First-principles data

Crystal  Space group  System  Functional  Remark  Result
a-SiO₂ with one OH per six Si and one extra Ge atom  -  charge state +1, ground-state site in each structural model, averaged over models  DFT (r2SCAN)  the glass is a bond-switching model  electrons lost by Ge according to Bader charge analysis 0.81 e; total spin moment of the cell 1 μ_B
TiSi  Pnma  added Ge atom, having taken the site of one Si, which it pushed off  DFT (r2SCAN)  -  QTAIM atomic charge q(Ge) -1.23 e; local magnetic moment on Ge 0 μ_B; relaxation volume 19.8 Å3; minimum Ge-Si distance 2.45 Å; minimum Ge-Ti distance 2.56 Å